{"formula": "the fcc Cu(111) / D022 Al3V(112) junction", "case": "listed from the bottom up, matched at 19:4 surface cells, strained by up to 2%, each crystal's close-packed rows turned from the last one's by 23°", "xc": "GGA-PBEsol", "remark": "the same calculation in r2SCAN missed its lab check; an idealized interface", "work of adhesion (between the lower Cu and the upper Al3V) [J/m²]": 2.91}
{"formula": "the coincidence interface of Si-terminated CoSi2(111) with bcc Ta(110)", "case": "matched at 5:8 surface cells, rotated by 24.7°, Ta strained by 0.5% and -1.5%", "xc": "RPBE", "remark": "the same calculation in r2SCAN missed its lab check; an idealized interface", "work of adhesion [J/m²]": 3.29}
{"formula": "junction of two (111)-oriented face-centered cubic iridium crystals separated by 4 atomic planes of (110)-oriented body-centered cubic molybdenum", "case": "stack listed bottom to top, 15:14:15 surface unit cells, maximum strain 1.4%, twist between close-packed rows of successive crystals 11° then 11°, leads aligned", "xc": "r²SCAN", "remark": "this method missed its lab check; an idealized interface", "work of adhesion (between the Mo and the upper Ir) [J/m²]": 5.16}
{"formula": "the fcc Rh(111) / 2 atomic planes of bcc Ta(110) / fcc Rh(111) junction", "case": "listed from the bottom up, matched at 11:9:11 surface cells, strained by up to 0.4%, each crystal's close-packed rows turned from the last one's by 5° then 5°, the two leads aligned", "xc": "GGA-PBEsol", "remark": "the same calculation in r2SCAN missed its lab check; an idealized interface", "work of adhesion (between the Ta and the upper Rh) [J/m²]": 5.78}
{"formula": "hcp Ru(0001) / 3 atomic planes of Ta-terminated rock-salt TaN(111) / fcc Rh(111) junction", "case": "bottom/middle/top, surface cell ratio 4:3:4, ε_max = 0.3%, in-plane rotation of close-packed rows between adjacent crystals 30° (lower interface), 30° (upper interface)", "xc": "GGA-PBEsol", "remark": "the same calculation in r2SCAN missed its lab check; an idealized interface", "work of adhesion (between the lower Ru and the TaN) [J/m²]": 6.10, "work of adhesion (between the TaN and the upper Rh) [J/m²]": 6.18}
{"formula": "D023 Al3Zr(114) / 7 atomic planes of Ta-terminated rock-salt TaN(111) / D023 Al3Zr(114) junction", "case": "stack listed bottom to top, 1:7:1 surface unit cells, maximum strain 3.5%, twist between close-packed rows of successive crystals 26° then 26°, leads aligned", "xc": "RPBE", "remark": "the same calculation in r2SCAN missed its lab check; an idealized interface", "work of adhesion (between the TaN and the upper Al3Zr) [J/m²]": 3.23}
{"formula": "the D022 Al3Ti(112) / 4 atomic planes of hcp Ru(0001) / D022 Al3Ti(112) junction", "case": "listed from the bottom up, matched at 3:13:3 surface cells, strained by up to 2.6%, each crystal's close-packed rows turned from the last one's by 19° then 19°, the two leads twinned", "xc": "GGA-PBEsol", "remark": "the same calculation in r2SCAN missed its lab check; an idealized interface", "work of adhesion (between the Ru and the upper Al3Ti) [J/m²]": 4.30}
{"formula": "Si-terminated fluorite NiSi2(111) / 7 atomic planes of N-terminated rock-salt TaN(111) / Si-terminated fluorite NiSi2(111) junction", "case": "stack listed bottom to top, 3:4:3 surface unit cells, maximum strain 3%, twist between close-packed rows of successive crystals 30° then 30°, leads aligned", "xc": "RPBE", "remark": "the same calculation in r2SCAN missed its lab check; an idealized interface", "work of adhesion (between the TaN and the upper NiSi2) [J/m²]": 0.46}
{"formula": "hcp Ru(0001) / 7 atomic planes of bcc Mo(110) / hcp Ru(0001) junction", "case": "bottom/middle/top, surface cell ratio 15:14:15, ε_max = 1.8%, in-plane rotation of close-packed rows between adjacent crystals 11° (lower interface), 11° (upper interface)", "xc": "r²SCAN", "remark": "this method missed its lab check; an idealized interface", "work of adhesion (between the Mo and the upper Ru) [J/m²]": 4.98}
{"formula": "the MnP-type NiSi(010) / rock-salt TiN(001) junction", "case": "listed from the bottom up, matched at 5:16 surface cells, strained by up to 2.4%, each crystal's close-packed rows turned from the last one's by 3°", "xc": "GGA-PBEsol", "remark": "the same calculation in r2SCAN missed its lab check; an idealized interface; a lower structure may exist", "work of adhesion (between the lower NiSi and the upper TiN) [J/m²]": 1.39}
{"formula": "fcc Cu(111) / 4 atomic planes of Mo2N (fcc metal with ordered N in half of its octahedral holes)(001) / fcc Cu(111) junction", "case": "written from the bottom layer up, lattice-matched with 10:3:10 surface cells, strains up to 2%, close-packed rows misoriented by 14° at the lower interface and 14° at the upper, upper lead a twin of the lower", "xc": "GGA-PBEsol", "remark": "the same calculation in r2SCAN missed its lab check; an idealized interface", "work of adhesion (between the Mo2N and the upper Cu) [J/m²]": 2.60}
{"formula": "fcc Cu(111)–C2/m Al8Mo3(010) contact", "case": "lower crystal first, 16:1 ratio of surface cells, max. strain 2.9%, 1° between close-packed directions of adjacent crystals", "xc": "r²SCAN", "remark": "this method missed its lab check; an idealized interface; it has moments that may be an artifact", "work of adhesion (between the lower Cu and the upper Al8Mo3) [J/m²]": 2.99}
{"formula": "the rock-salt ZrN(001) / fcc Ir(111) junction", "case": "listed from the bottom up, matched at 3:5 surface cells, strained by up to 1.3%, each crystal's close-packed rows turned from the last one's by 14°", "xc": "r²SCAN", "remark": "this method missed its lab check; an idealized interface", "work of adhesion (between the lower ZrN and the upper Ir) [J/m²]": 3.14}
{"formula": "C40 VSi2(0001) / 4 atomic planes of hcp Ru(0001) / C40 VSi2(0001) junction", "case": "ordered bottom → top, 1:3:1 lateral supercell, strained ≤2.2%, close-packed directions in parallel", "xc": "RPBE", "remark": "the same calculation in r2SCAN missed its lab check; an idealized interface", "work of adhesion (between the Ru and the upper VSi2) [J/m²]": 4.23}
{"formula": "fcc Rh(111) / Ir2Si-terminated MnP-type IrSi(101) junction", "case": "bottom-to-top order, commensurate at 12:3 surface unit cells, ≤2.4% strain, close-packed directions aligned", "xc": "r²SCAN", "remark": "this method missed its lab check; an idealized interface; it has moments that may be an artifact; a lower structure may exist", "work of adhesion (between the lower Rh and the upper IrSi) [J/m²]": 3.67}
{"formula": "hcp Ru(0001) / B20 RhSi(001) junction", "case": "lower crystal first, 14:4 ratio of surface cells, max. strain 0.5%, 9° between close-packed directions of adjacent crystals", "xc": "r²SCAN", "remark": "this method missed its lab check; an idealized interface", "work of adhesion (between the lower Ru and the upper RhSi) [J/m²]": 3.52}
{"formula": "bcc Mo(110) / L12 Al3Zr(111) junction", "case": "bottom-to-top order, commensurate at 12:3 surface unit cells, ≤2.9% strain, close-packed directions aligned", "xc": "r²SCAN", "remark": "this method missed its lab check; an idealized interface", "work of adhesion (between the lower Mo and the upper Al3Zr) [J/m²]": 3.72}
{"formula": "Cu(111)/NiAl(110) interface (fcc/CsCl structure)", "case": "lower crystal first, 20:9 ratio of surface cells, max. strain 2%, 14° between close-packed directions of adjacent crystals", "xc": "RPBE", "remark": "the same calculation in r2SCAN missed its lab check; an idealized interface", "work of adhesion (between the lower Cu and the upper NiAl) [J/m²]": 2.12}
{"formula": "Ir(111) under a methylated silica monolayer that faces it with 2 methyl groups and 2 hydroxyl groups per Si8O12 cell", "case": "low-k insulator, modelled", "xc": "RPA", "remark": "not checked against measurements; an idealized interface; sensitive to the k-points", "work of adhesion [J/m²]": 0.161}
{"formula": "L12 Al3Sc(111) / 4 atomic planes of rock-salt TiN(001) / L12 Al3Sc(111) junction", "case": "bottom → top, 3:10:3 in-plane cells, strain ε_max = 2.3%, 0° between close-packed rows, aligned leads", "xc": "GGA-PBEsol", "remark": "the same calculation in r2SCAN missed its lab check; an idealized interface", "work of adhesion (between the TiN and the upper Al3Sc) [J/m²]": 1.47}
{"formula": "coincidence interface of NiAl(110) with Ta-terminated WC-type TaN(0001)", "case": "13:20 coincidence cell, rotation angle 16.1°, TaN strained by 1.5% and -0.6%", "xc": "r2SCAN+rVV10", "remark": "the same calculation in r2SCAN missed its lab check; an idealized interface", "work of adhesion [J/m²]": 4.67}
{"formula": "the fcc Ir(111) / 15 atomic planes of Ta-terminated rock-salt TaN(111) / fcc Ir(111) junction", "case": "listed from the bottom up, matched at 4:3:4 surface cells, strained by up to 0.7%, each crystal's close-packed rows turned from the last one's by 30° then 30°, the two leads aligned", "xc": "r²SCAN", "remark": "this method missed its lab check; an idealized interface; a lower structure may exist", "work of adhesion (between the TaN and the upper Ir) [J/m²]": 6.15}
{"formula": "fcc Rh(111) / one sheet of graphene / fcc Rh(111) junction", "case": "listed from the bottom up, matched at 13:16:13 surface cells, strained by up to 0.8%, each crystal's close-packed rows turned from the last one's by 14° then 14°, the two leads aligned, taking the sheet's zigzag rows", "xc": "vdW-DF-cx", "remark": "the same calculation in r2SCAN missed its lab check; an idealized interface; a layer is distorted or partly rebuilt", "work of adhesion (between the graphene and the upper Rh) [J/m²]": 1.49}
{"formula": "Rh/Re/Rh trilayer of fcc Rh(111) and hcp Re(0001), the Re being 4 atomic planes thick", "case": "ordered from bottom to top, strained by ≤ 1.7%, parallel close-packed rows, top and bottom leads aligned", "xc": "r²SCAN", "remark": "this method missed its lab check; an idealized interface; it has moments that may be an artifact; a lower structure may exist", "work of adhesion (between the Re and the upper Rh) [J/m²]": 5.64}
{"formula": "CsCl-type NiAl(110) / C11b MoSi2(110) junction", "case": "lower crystal first, 8:5 ratio of surface cells, max. strain 1.7%, 24° between close-packed directions of adjacent crystals", "xc": "RPBE", "remark": "the same calculation in r2SCAN missed its lab check; an idealized interface", "work of adhesion (between the lower NiAl and the upper MoSi2) [J/m²]": 2.51}
{"formula": "hcp Ru(0001) / 4 atomic planes of CsCl-type NiAl(110) / hcp Ru(0001) junction", "case": "ordered bottom → top, 13:7:13 lateral supercell, strained ≤1.5%, close-packed directions in parallel", "xc": "GGA-PBEsol", "remark": "the same calculation in r2SCAN missed its lab check; an idealized interface", "work of adhesion (between the NiAl and the upper Ru) [J/m²]": 4.33}
{"formula": "coincidence interface of Ir(111) with two sheets of graphene", "case": "13:16 surface unit cell match, twist angle 13.9°, graphene strain -0.5% and -0.5%", "xc": "r²SCAN", "remark": "this method missed its lab check; an idealized interface", "work of adhesion [J/m²]": 0.13}
{"formula": "hcp Ru(0001) / C49 HfSi2(001) junction", "case": "lower crystal first, 17:4 ratio of surface cells, max. strain 1.8%, 11° between close-packed directions of adjacent crystals", "xc": "r²SCAN", "remark": "this method missed its lab check; an idealized interface", "work of adhesion (between the lower Ru and the upper HfSi2) [J/m²]": 3.66}
{"formula": "hcp-Ru(0001)/Os2Al3-type-Ru2Al3(110) interface", "case": "lower crystal first, 15:3 ratio of surface cells, max. strain 1.8%, 25° between close-packed directions of adjacent crystals", "xc": "RPBE", "remark": "the same calculation in r2SCAN missed its lab check; an idealized interface", "work of adhesion (between the lower Ru and the upper Ru2Al3) [J/m²]": 3.40}
{"formula": "coincidence interface of Rh(111) with N-terminated wurtzite AlN(000-1)", "case": "4:3 coincidence cell, rotation angle 30°, AlN strained by -0.1% and -0.1%", "xc": "r²SCAN", "remark": "this method missed its lab check; an idealized interface", "work of adhesion [J/m²]": 3.17}
{"formula": "Ir(111)/PtSi(010) interface (fcc/MnP structure)", "case": "lower crystal first, 15:3 ratio of surface cells, max. strain 2.9%, 4° between close-packed directions of adjacent crystals", "xc": "GGA-PBEsol", "remark": "the same calculation in r2SCAN missed its lab check; an idealized interface", "work of adhesion (between the lower Ir and the upper PtSi) [J/m²]": 3.84}
{"formula": "fcc Rh(111) / 4 atomic planes of fcc Ir(111) / fcc Rh(111) junction", "case": "ordered from bottom to top, strained by ≤ 0.8%, parallel close-packed rows, top and bottom leads aligned", "xc": "GGA-PBEsol", "remark": "the same calculation in r2SCAN missed its lab check; an idealized interface; a lower structure may exist", "work of adhesion (between the Ir and the upper Rh) [J/m²]": 5.16}